{"formula": "tetragonal Nb2Hf2C2PN", "sg": "I4/mmm", "xc": "PBEsol", "remark": "doubtful: the cell and its end members may not have kept one structure", "energy of mixing from HfNbCN and HfNbCP in the P4/mmm structure [meV/atom]": 56.90}